Simulation summary

fluorinated wurtzite ZnO(10-10), with 11.9 F per nm², Cl atom (in Cl3Hf; bonded to Hf, and to Zn of the surface) of reacted HfCl4 (split into Cl3Hf (on F, O and Zn) and Cl (on Zn)), areal coverage of 0.75 per square nanometer | r2SCAN ΔSCF on r2SCAN+rVV10 geometries (remark: its lab check passed, but had no case like this; the surface is metastable, as it has a lower form; other products may be lower) | core-level Cl 2p3/2 binding energy (from the vacuum level of the adsorbate-free surface, calibrated to one measured line) 205.87 eV
free pair of neutral carbon and cesium atoms, ΔE = E_pair − ΣE_atom, lowest electronic state identified | scalar-relativistic CCSD(T) (remark: not checked against measurements) | interaction energy (1.6 Å apart) 4.490 eV | interaction energy (1.8 Å apart) 1.518 eV | interaction energy (2 Å apart) 0.065 eV | interaction energy (2.2 Å apart) -1.175 eV
gas-phase dissociative electron attachment e⁻ + SiMe(NC4H8) → SiMe + NC4H8⁻, ligand: pyrrolidino | r2SCAN-D4//ωB97X-D3(BJ) (remark: not checked against measurements) | thermochemical threshold energy at 0 K 3.29 eV
CO on a Si(100)-(2×1) slab whose dimer atoms each carry one H, coverage 0.85 per nm², reacted: its C on 2 Si, inserted into a surface bond, and in the surface 1 Si-Si bond opened | ωB97M-V//r2SCAN+rVV10 (remark: not checked against measurements; other products may be lower) | reactive adsorption energy from the gas (negative if exothermic) 0.07 eV
o-HfO₂ (Pca2₁, polar), 0% biaxially strained (101) film, homogeneous polarization reversal by polar/spacer layer interchange | r2SCAN+rVV10 | mean travel of the anions relative to the cations 0.572 Å | effective charge of an anion over its travel -1.95 e
complex of Mo_W and a nearby H adatom in unsupported monolayer 2H-WS₂ | r2SCAN+rVV10 (remark: such values missed their lab check) | transition level above valence band (0/-1) 1.85 eV | transition level below conduction band (0/-1) 0.12 eV | transition level relative to the vacuum level (0/-1) -4.10 eV
O dangling bond (backed by one Si) near the interface of SiO2 on the polar faces of 4H-SiC, 3.3 Å into the amorphous SiO2 from interface 1, the Si face, (0001), of 4H-SiC against SiO2, total charge 0, reaction: O-H → bare O + H on a nearby anion | HSE06 + transition-state theory with a kT/h prefactor (remark: one path at one site in one model; not checked against measurements) | log10 of the zero-point-corrected forward rate per second (at 125 °C) -19.6 | log10 of the zero-point-corrected forward rate per second (at 400 °C) -6.1
a-Al₂O₃ with an OH site density of 7.2 sites/nm², reaction [C2H3O2]* + Mo(CO)6 → [C2H3O2]Mo(CO)5* + CO at a full inhibitor layer of acetic acid (bound by AcOH + OH* → C2H3O2* + H2O; 5.4 per nm²), 1.11 nm² supercell | HSE06-D3(BJ)//r2SCAN+rVV10 (remark: not checked against measurements; one patch of a glass that a learned potential made; the reference layer relaxed to a lower form; the slab has a lower form) | transition-state energy (relative to the separated reactants) 0.76 eV | activation barrier (from the adsorbed state) 1.31 eV | reaction energy (from the separated reactants to the adsorbed products) 0.18 eV | reaction energy (from the separated reactants to the separated products) 0.35 eV
free pair of neutral calcium and manganese atoms, ΔE = E_pair − ΣE_atom, lowest electronic state identified | scalar-relativistic MP2 (remark: not checked against measurements) | interaction energy (1.6 Å apart) 5.795 eV
Mo(110) with 0.9×10¹⁴ cm⁻² Cl adsorbed on the terrace, etch step *MoO2 + *Cl → MoO2Cl(g) (the Mo is an adatom, and takes Cl from the terrace), 1.12 nm² surface cell | rev-vdW-DF2//r2SCAN+rVV10 (remark: not checked against measurements; no saddle was found; the open-shell product is less sure) | activation barrier 6.05 eV
alpha-tin monoxide [P4/nmm], Er-for-Sn substitution | DD-RSH-CAM | distance from the Er atom to its nearest neighbour, O (charge +1) 2.19 Å | displacement of the Er atom from the lattice site (charge +1) 0.04 Å
gas-phase reaction SeH(OiPr) → SeH(OH) + propene | r2SCAN-D4//PBE0-D3(BJ) (remark: not checked against measurements) | activation enthalpy at 298 K (one step) 201.3 kJ/mol
organosilicate glass (SiCOH) with one methyl group to three Si (modelled as Si30C10O55H30), reaction Si-CH3 + H2O → Si-OH + CH4 of one molecule with one Si-CH3 bond, at one 1.83 Å bond picked as typical, with the attacked Si bonded to 3 O and 1 C, and the leaving C to 3 H and 1 Si at angles of 110°, 111° and 111° to the bond | transition-state theory on r2SCAN+rVV10 (remark: not checked against measurements; the glass is a bond-switching model; no tunnelling or back reaction) | log10 of the prefactor in s⁻¹ (including the zero-point term, 25 °C) 12.9 | log10 of the rate constant in s⁻¹ (once the molecule is beside the bond, 400 °C) -4.3 | log10 of the rate per bond in s⁻¹ (in equilibrium with the gas at 1 bar, 400 °C) -7.3 | log10 of the prefactor in s⁻¹ (including the zero-point term, 400 °C) 11.8 | log10 of the rate constant in s⁻¹ (once the molecule is beside the bond, 900 °C) 2.2 | log10 of the rate per bond in s⁻¹ (in equilibrium with the gas at 1 bar, 900 °C) -1.9
one W adatom on free-standing monolayer 1H-MoS₂ with a pore made by emptying the three S columns around one ring | r2SCAN+rVV10 (remark: this method missed its lab check; a lower state that displaces an atom of the sheet isn't counted) | binding energy (at its deepest site, against the free atom, positive if bound) 7.13 eV | energy relative to bulk W (at its deepest site) 1.22 eV | energy relative to an adatom on the pristine sheet (at its deepest site) -5.21 eV
Ir(111) (A1)/RhAl(110) (CsCl prototype) heterojunction, stack given from the bottom up, 15/8 in-plane cell matching, maximum strain 1.6%, parallel close-packed rows | LAK + Landauer transport (remark: the same calculation in r2SCAN missed its lab check on sharp joins of pure metals; an idealized interface) | specific resistance 2.55 fΩ m² | mean electron reflection probability (incident from the lower Ir) 86.5 % | mean electron reflection probability (incident from the upper RhAl) 39.5 % | Landauer conductance per area 0.2469 ×10¹⁵ S/m²
amorphous InGaZnO₄ cooled from the melt at 270 K/ps, Ga atom (bonded to 5 O at 1.82 to 2.08 Å), quenched structure 5, no defects | r2SCAN with semicore states (remark: such values missed their lab check; a learned potential made the glass) | quadrupole coupling C_Q of ⁷¹Ga -16.5 MHz
H transfer to the surface, SiHOC(CH₃)(CHC(CH₃)(O))* → SiOC(CH₃)(CHC(CH₃)(O))* + H*, on Ir(211) | RPBE//rev-vdW-DF2 | activation barrier from the adsorbed reactant 0.91 eV
free pair of neutral aluminum and palladium atoms, lowest state found, positive when the dipole vector (− to +) points toward Pd | scalar-relativistic r2SCAN | dipole moment (0.5 Å apart) 0.71 D | dipole moment (0.6 Å apart) 2.22 D | dipole moment (0.7 Å apart) 1.11 D | dipole moment (0.8 Å apart) 1.99 D | dipole moment (0.9 Å apart) 3.44 D | dipole moment (1 Å apart) -0.39 D
amorphous Si3N4 with 4.3 NH2 and 4.3 NH per nm², reaction [C2F3O2]* + Mo(CO)6 → [C2F3O2]Mo(CO)5* + CO at a full inhibitor layer of CF3COOH (bound by CF3COOH + NH2* → C2O2F3* + NH3; 3.4 per nm²), 1.16 nm² cell, gas at 10 Pa | transition-state theory on rev-vdW-DF2//r2SCAN+rVV10 (remark: not checked against measurements; its edge-sharing tetrahedra may be unusually reactive; one patch of a glass that a learned potential made; the slab has a lower form; with estimated vibrations) | log10 of the net rate per site in s⁻¹, ignoring competing reactions (150 °C) -12.4 | log10 of the net rate per site in s⁻¹, ignoring competing reactions (250 °C) -10.0 | log10 of the net rate per site in s⁻¹, ignoring competing reactions (350 °C) -8.4
protonolysis reaction Zn(C₂H₅)₂ + (CH₃)₂NNH₂ → Zn(CH₃N(CH₃)NH)(C₂H₅) + C₂H₆ in the gas phase | r2SCAN-D4//ωB97X-D3(BJ) (remark: the same calculation in ωB97M-V missed its lab check on activation energies) | activation enthalpy at 298 K (from separated reactants, singlet path) 71.2 kJ/mol
c-boron nitride, H-for-N substitution, q = +1, S = 1/2, n_def = 1 × 10²⁰ cm⁻³, no scattering by free electrons or holes | HSE06 (partly with r2SCAN force constants) + T-matrix and Boltzmann transport (remark: the same calculation in r2SCAN missed its lab check on dopants that give free carriers; the defect's scattering is probably a little low; leaves out scattering by the defect's spin or reorientation; from a small supercell, whose images affect the defect strongly) | reduction of the lattice thermal conductivity at 300 K 68 % | added thermal resistivity at 300 K 2.3 m K/kW
bare Ru(0001) slab, surface Ru atom (bonded to 9 Ru, and to Hf of the adsorbate; level with the adsorbate-free surface's top heavy atom) beside reacted HfCp2Me2 (split into C11H13Hf (on Ru) and CH3 (on Ru)), areal coverage of 0.99 per square nanometer | r2SCAN on r2SCAN+rVV10 geometries (remark: other products may be lower) | Bader charge of Ru (ground state) -0.25 e | Bader charge of Ru (with the core hole, counting its charge) -0.51 e
gaseous N,N'-dimethyl-2,4-pentanediimine (enamine) (Hnacnac), C atom (bonded to N and 2 C; C-N 1.34 Å, C-C 1.38 to 1.50 Å), free molecule | RPBE ΔSCF on r2SCAN+rVV10 geometries | core-level C 1s binding energy (from the vacuum level, calibrated to one measured line) 290.86 eV | core-level C 1s binding-energy shift (relative to C bonded to 4 H in gaseous CH4) 0.02 eV
Si–O bond cleavage in Si(OSiH₃)₃-OH (SiO₂ cluster model) by HF with H₃PO₄ in aqueous solution, microsolvated by 3 additional H2O, c(preassociated etchant) = 1 mol/L, associative path | ωB97M-V/C-PCM//B3LYP-D4 (remark: this method missed its lab check) | Gibbs energy barrier at 25 °C (largest rise from the reactants or any minimum reached first) 64.4 kJ/mol | log10 of the Eyring rate per bond in s⁻¹ (25 °C, 1 mol/L of preassociated etchant) 1.5